Calculated properties

β-phase Si$_3$N$_4$(0001) with F and NH densities of 6.0 and 6.0 per nm², surface Si atom (bonded to 3 N, and to C of the adsorbate; 1.2 Å below the adsorbate-free surface's top heavy atom) beside reacted HfCp2Me2 (split into C11H13FHf (with F from the slab, with no bond to the surface) and CH3 (on Si)), coverage 0.67 × 10¹⁴ cm⁻²; r²SCAN+rVV10 (remark: other products may be lower); d$_{min}$(Si–N): 1.71 Å; maximum Si–N bond length: 1.75 Å; Si–C bond length to the adsorbate: 1.86 Å